reaction Ni(tmeda)* → Ni(CH3N(CH3)CH2CHN(CH3)CH3)* + H* on Ni(111), tmeda: tetramethylethylenediamine | harmonic transition-state theory on r²SCAN+rVV10//rev-vdW-DF2 (remark: the same calculation in rev-vdW-DF2 missed its lab check on barriers; the barrier may be too low, as DFT didn't follow the whole path) | log10 of the forward rate coefficient in s⁻¹ at 200 °C -2.7 | log10 of the forward rate coefficient in s⁻¹ at 300 °C 0.2 | log10 of the forward rate coefficient in s⁻¹ at 400 °C 2.3 | log10 of the reverse rate coefficient in s⁻¹ per surface site at 300 °C, for unit coverages of the reacting species 3.7
InGaZnO₄ (amorphous, low density, 4.75 g/cm³), Zn atom (neighbours O at 1.81, 1.91 and 1.94 Å; nearest metal Zn at 2.97 Å; 2.58 Å from the defect) at interstitial H (charge +1; as a hydroxyl; nearest metals Ga at 2.5 Å, Ga at 2.5 Å, Zn at 2.6 Å, In at 2.9 Å and In at 3.2 Å) | r2SCAN meta-GGA (remark: such values missed their lab check; a learned potential made the glass; the structure isn't a minimum in HSE06) | ⁶⁷Zn quadrupole coupling C_Q (eQV_zz/h) 47.6 MHz | EFG tensor asymmetry 0.77